{"compound": "Ru at the Σ5 (310)[001] symmetric tilt grain boundary in fcc Cu", "system": "substituting for Cu, 1.24 solute atoms per nm²", "method": "r2SCAN + Landauer transport", "remark": "this method missed its lab check on pure metals' clean boundaries; what a magnetic solute adds depends strongly on the functional; the functionals differ on the solute's moment; may not be converged", "spin-up areal resistance [fΩ m²]": 0.419, "specific resistance of the spin-down channel [fΩ m²]": 0.678}